According to hybrid DFT (HSE06), an adatom of F on the Se face on free-standing monolayer MoSSe (Janus 2H) has an equilibrium charge state at midgap of -1 e, a most positive stable charge state of 1 e and a most negative thermodynamically stable charge of -1 e.

According to ωB97M-V/C-PCM//B3LYP-D4, the aqueous cleavage of the Si-N bond of Si(OH)3-NHBH2 (a cluster model of SiBN) by acid hydrolysis with H3O⁺ (3 further explicit waters, etchant at 1 mol/L, associative path) (remark: this method missed its lab check; probably too high, as the hydronium must stay beside the bond) has a ΔG of the reactant complex vs. separated reactants (25 °C) of 27.4 kJ mol⁻¹, a ΔG_TS1 relative to the sum of the isolated reactants (Si–O bond making, T = 25 °C) of 88.6 kJ mol⁻¹, a Gibbs free energy of the intermediate (adduct) relative to the separated reactants at 25 °C of 69.1 kJ mol⁻¹, a free energy of the second transition state (Si–N bond breaking and 2 hydrogen transfers) with respect to the isolated reactants at 25 °C of 70.3 kJ mol⁻¹ and a Gibbs energy ΔG of the post-reactive complex relative to the reactants at infinite separation (25 °C) of 6.4 kJ mol⁻¹.

According to harmonic transition-state theory on RPBE//rev-vdW-DF2, transfer of CO from adsorbed Mo(CO) to the Mo(321) surface, leaving a Mo adatom has a log10(kf/s⁻¹) at 200 °C of 12.4, a log10(kf/s⁻¹) at 300 °C of 12.6, a log10(kf/s⁻¹) at 400 °C of 12.8 and a log10 of the reverse rate constant in s⁻¹ at 300 °C, per site at unit coverages of 12.6.

According to hybrid DFT (HSE06), Zr on C's site in 3C-SiC (F-43m) has a r_min(Zr–Si), charge state q = +4 of 2.35 angstrom, a Zr off-site displacement, q = +4 of 1.08 angstrom, a r_min(Zr–Si), charge state q = +3 of 2.36 angstrom, a Zr off-site displacement, q = +3 of 1.02 angstrom, a r_min(Zr–C), charge state q = +2 of 2.18 angstrom and a Zr off-site displacement, q = +2 of 1.27 angstrom.

According to ωB97M-V//ωB97X-D3(BJ), the gas-phase dissociative ionization e⁻ + InMe2(acac) → InMe(acac) + CH3⁺ + 2 e⁻ (acac: acetylacetonato) (remark: not checked against measurements) has a reaction threshold energy from thermochemistry at 0 K of 12.59 eV.

At the DFT (PBEsol) level, TiO2 in the rutile structure ((001) film strained 25% of the way to the lattice of MoO2, space group I212121, the ideal rutile cell's axes a ≤ b, single domain at 0 K and fixed strain) (remark: the same calculation in r2SCAN+rVV10 missed its lab check; its symmetry isn't settled; undoped rutile TiO2 comes out much too soft) shows an out-of-plane dielectric constant between fields of ±1 MV/cm of 498, a through-thickness polarization induced by a 1 MV/cm field of 43.98 μC/cm² and a dielectric energy storage density under a field of 1 MV/cm perpendicular to the film of 17.21 J/cm³.

According to r2SCAN-D4//ωB97X-D3(BJ), the gas-phase dissociation C6HF5 → C6F5 + H (parent molecule: pentafluorobenzene) (remark: not checked against measurements) has a 0 K bond dissociation energy of 4.84 eV.

At the r2SCAN on r2SCAN+rVV10 geometries level, a surface O atom (bonded to 3 Ru, and to Hf of the adsorbate; 0.1 Å above the adsorbate-free surface's top heavy atom) beside intact adsorbed HfCp(NMe2)3 on (2×2)-O/Ru(0001) (0.25 ML, hcp hollow) (coverage 0.99 × 10¹⁴ cm⁻²) shows a Bader atomic charge q(O) in the electronic ground state of -1.06 e and a Bader charge of O with the core hole (hole charge included) of -0.75 e.

At the CCSD(T)//PBE0-D3(BJ) level, the gas-phase reaction HfCl3(NMe2) → HfCl2(NMe2) + Cl (remark: not checked against measurements) shows a BDE at 298 K of 509.3 kJ mol⁻¹.

At the DFT (r2SCAN) level, an In atom (bonded to 5 O; to 6 O without the defect; 2.57 Å from the defect) at an O vacancy (charge +2; the missing O was bonded to 3 In and 1 Zn; nearest metals Zn at 2.1 Å, In at 2.4 Å, In at 2.6 Å, In at 2.7 Å and Zn at 2.8 Å) in amorphous In-Zn mixed oxide with a molar In-to-Zn ratio of 1:1 (remark: not checked against measurements; a learned potential made the glass; without the cell's charged background, about 0.2 eV higher per unit of positive charge; with the core hole its sign may differ) shows an initial-state chemical shift of the In 1s binding energy from its mean in the defect-free film of 0.06 eV and an In 1s BE shift (initial state only, same atom, defective minus pristine) of 0.27 eV.

According to DFT (r2SCAN), a Ga atom (bonded to 4 O at 1.81 to 1.92 Å) in a-InGaZnO4 (sample 2, generated by quenching, no defect introduced) (remark: such values missed their lab check; a learned potential made the glass) has a ⁷¹Ga quadrupolar coupling constant C_Q of -16.4 MHz and an electric field gradient asymmetry parameter of 0.78.

At the scalar-relativistic Hartree-Fock level, a single gas-phase pair of neutral Ni and Ge atoms (lowest-energy state found, with respect to the isolated atoms) (remark: not checked against measurements) shows an interaction energy at a separation of 0.25 Å of 9279.0 eV, an interaction energy at a separation of 0.3 Å of 6062.8 eV, an interaction energy at a separation of 0.35 Å of 4103.0 eV, an interaction energy at a separation of 0.4 Å of 2760.0 eV, an interaction energy at a separation of 0.45 Å of 1918.8 eV and an interaction energy at a separation of 0.5 Å of 1380.8 eV.

At the ωB97M-V//ωB97X-D3(BJ) level, the gas-phase dissociative ionization e⁻ + BCl(NH2)2 → BCl(NH2) + NH2⁺ + 2 e⁻ (remark: not checked against measurements) shows a reaction threshold energy from thermochemistry at 0 K of 16.70 eV.

According to HSE06 ΔSCF on r2SCAN geometries, an O atom (of a hydroxyl; neighbours Ga at 1.88 Å (which has 4 O), Zn at 1.99 Å (3 O); H at 0.983 Å; 0.98 Å from the defect) at an O vacancy holding two H (charge +2; as one H on metal and a hydroxyl; the missing O was bonded to 2 In and 2 Zn; nearest metals Zn at 1.8 Å, In at 2.1 Å, In at 2.4 Å, Zn at 3.0 Å and Ga at 3.4 Å) in amorphous mixed oxide of indium, gallium and zinc in the atomic proportions 1:1:2 (remark: a learned potential made the glass; without the cell's charged background, about 0.2 eV higher per unit of positive charge) has an O 1s core-level binding energy shift relative to the O average in the defect-free film of 1.48 eV.

At the DFT (r2SCAN) level, wurtzite AlN with 16.7% Mg and 8.33% Ta on the cation sublattice ((0001) film, biaxial strain ε = 0%, one Al36Mg8Ta4N48 quasirandom cell, no domain walls) (remark: not checked against measurements) shows a piezoelectric stress coefficient e33 of 1.75 C/m2, a piezoelectric stress coefficient e31 of -0.55 C/m2, a piezoelectric stress coefficient e15 of -0.26 C/m2 and a piezoelectric stress constant e31,f of a clamped thin film of -1.22 C/m2.

According to ωB97X-D3(BJ), the silylation channel of the gas-phase SiH3N(CH3)2 + Si2H6 reaction leading to CH3N(CH3)SiH2SiH3 + SiH4 has a reaction entropy change ΔS at 298 K and a pressure of 1 bar of -8.1 J/(mol K) and a change in zero-point energy on reaction of -2.0 kJ mol⁻¹.

At the LAK on r2SCAN geometries level, an O atom (bonded to 1 In and 2 Ga at 1.86 to 2.16 Å) (the higher in coupling of 2 such) in amorphous mixed oxide of indium, gallium and zinc in the atomic proportions 1:2:1 (sample 4, generated by quenching, no defect introduced) (remark: such values missed their lab check; a learned potential made the glass) shows a ¹⁷O QCC (C_Q) of 5.57 MHz.

At the r2SCAN+rVV10 level, the reaction Si-O + NH3 → Si-NH2 + H-O of one molecule with one Si-O bond in SiO2 (amorphous) (one typical bond, r = 1.63 Å, θ(Si–O–Si) = 125°, nearest neighbors of attacked Si: 4 O, of leaving O: 2 Si) (remark: a learned potential made the glass) shows a ΔZPE of the pre-reaction complex (vs. free molecule + bare glass) of 0.07 eV.

According to optB88-vdW//r2SCAN+rVV10, the reaction [C4H9S]* + MoCl5 → Cl* + [C4H9S]MoCl4 at a full inhibitor layer of butanethiol (bound by BuSH + OH* → C4H9S* + H2O; 3.1 per nm²) on amorphous Ta2O5 with 4.7 OH per nm² (1.27 nm² cell) (remark: not checked against measurements; in the adsorbed product the ligand only bridges to the surface; one patch of a glass that a learned potential made; other bonds change too; the slab has a lower form) has a ΔEr for forming the adsorbed products from the non-interacting reactants of -1.33 eV.

According to LAK + Boltzmann transport, Al-terminated L12 Al3Li(100) with a flat, clean surface (1×1 surface unit cell) (remark: the same calculation in r2SCAN missed its lab check on pure metals) has a non-specularity 1 − p of electron scattering (0 if specular) of 0.062, a thickness-normalised excess resistivity Δρ·d for one surface of a thick film of 0.97 μΩ cm nm, an unrelaxed 1 − p, with p the Fuchs specularity parameter (0 for specular reflection) of 0.063 and a slope of film resistivity versus inverse thickness per surface, thick-film limit, if surface scattering were fully diffuse of 15.73 μΩ cm nm.

At the r2SCAN+rVV10 level, polar orthorhombic (Pca2_1) ZrO2, Nb on 12.5% of cation sites, compensating cation vacancies on 3.12% of cation sites (cell and ions relaxed to zero stress, single Zr27Nb4O64 SQS cell) (remark: not checked against measurements) shows an arithmetic mean of the Voigt and Reuss bulk moduli of 171 GPa and a modulus of rigidity (Hill average) of 97 GPa.

At the PBE0-D3(BJ) level, the gas-phase reaction InF3(NHMe2) → InF3 + HNMe2 (remark: this method missed its lab check) shows a BDE at 298 K of 154.7 kJ mol⁻¹ and a molar reaction entropy Δ_rS_m at 298 K and 1 bar of 151 J/(mol K).

At the DFT (PBEsol) level, the Ir2Si-terminated MnP-type IrSi(101) / 4 atomic planes of hcp Ru(0001) / Ir2Si-terminated MnP-type IrSi(101) junction (bottom layer first, surface-cell ratio 3:12:3, strain ≤ 2.8%, close-packed directions parallel, both leads aligned) (remark: the same calculation in r2SCAN missed its lab check; an idealized interface; a lower structure may exist) shows an adhesion energy Wad between the Ru film and the top IrSi of 4.14 J/m².

According to DFT (r2SCAN), an In atom (bonded to 6 O; 2.67 Å from the defect) at interstitial H (charge +1; as a hydroxyl; nearest metals In at 2.6 Å, In at 2.7 Å, In at 2.7 Å, Ga at 2.9 Å and In at 3.0 Å) in amorphous In-Ga-Zn oxide (In:Ga:Zn = 10:1:1) (remark: not checked against measurements; a learned potential made the glass; without the cell's charged background, about 0.2 eV higher per unit of positive charge; with the core hole its sign may differ) has an initial-state chemical shift of the In 1s binding energy from its mean in the defect-free film of -0.23 eV and an In 1s BE shift (initial state only, same atom, defective minus pristine) of 0.12 eV.

According to a mean-field microkinetic model on rev-vdW-DF2 (worse than guessing on published processes), thermal ALD of rhodium on Rh(111) by successive exposures to Rh(N,N'-dimethylacetamidinate)(CO)2, O2 and CH3OH (doses: 10 Pa for 2 s then 100 Pa for 10 s then 100 Pa for 10 s, with 5 s purges, Me-amd: N,N'-dimethylacetamidinate) (remark: this model missed its lab check; the model has no sink for the precursor's carbon, so any that stays limits growth; no growth of Rh, with solid C favoured; that may be false, as this functional puts deposition too far uphill) has a net Rh gain per ALD cycle at a substrate temperature of 100 °C of 0.00 atoms/nm² and a net Rh gain per ALD cycle at a substrate temperature of 200 °C of 0.00 atoms/nm².

At the rev-vdW-DF2 level, substitutional F at one Se site next to a vacant Se site in the same Se plane of freestanding single-layer 2H-WSe2 shows an equilibrium charge state at midgap of 0.00 e.

At the DFT (r2SCAN) level, polar Pca2₁ Hf0.5Zr0.5O2 containing Al on 18.8% of cation sites together with compensating O-site vacancies on 4.69% of O sites (stress-free, one Hf13Zr13Al6O61 SQS, monodomain, 1 = long axis, 3 = polarization direction with fluorite as the nonpolar reference) (remark: not checked against measurements) shows an elastic modulus C11 of 292 GPa, an elastic modulus C22 of 329 GPa, an elastic modulus C33 of 307 GPa, an elastic modulus C23 of 102 GPa, an elastic modulus C13 of 72 GPa and an elastic modulus C12 of 106 GPa.

According to rev-vdW-DF2, cleavage of hydrogen from surface-bound CH3C, with CH2C and H both staying adsorbed, on Mo3Si(110) terminated by silicon has a dTS(C-H), breaking bond of 1.65 angstrom, a ν‡ (magnitude of the imaginary frequency, fixed slab) of 816 cm⁻¹, a total net Bader charge of the adsorbed species in the TS geometry of -1.36 e and a ZPE correction to the forward barrier of -0.12 eV.

According to DFT (LDA), TiO2 in the rutile structure ((110) film clamped to the lattice of RhO2, space group Cmm2, the ideal rutile cell's axes a ≤ b) (remark: not checked against measurements; the cell is polar, so this may be a frozen ferroelectric's response; undoped rutile TiO2 comes out much too soft) has a point-charge polarization with formal ionic charges of 25.0 μC/cm².

At the DFT (LDA) level, Mg-doped tetragonal (P42/nmc) ZrO2 with Mg on 3.12% of cation sites and compensating vacancies on 1.56% of O sites (epitaxially strained to the (111) plane of the polar phase at 0% biaxial strain, in its own lowest-energy orientation, single Zr31MgO63 SQS) (remark: not checked against measurements) shows a calculated VBM–CBM gap (counting any defect levels) of 3.9 eV.

According to optB88-vdW//rev-vdW-DF2, SiOC(CH3)(CHC(CH3)(O)) adsorbed on Ni(111) (remark: the same calculation in rev-vdW-DF2 missed its lab check) has a formation energy ΔEf with respect to gaseous CH4, H2O, SiH4 and H2 of 3.02 eV.

At the optB88-vdW on rev-vdW-DF2 geometries level, an ordered monolayer of the alkene C13H24 (Si-H* + R-CH=CH2 → Si-CH2CH2R*, R = undec-10-enyl) on (2×1)-reconstructed Si(100) surface with each dimer atom capped by a single H (molecules packed at 3.38 per nm², 2 to a cell) (remark: this kind of calculation missed its lab check; such changes were mostly too negative) shows a work function shift ΔΦ on coating (vacuum-level step, excluding band bending) of -0.53 eV.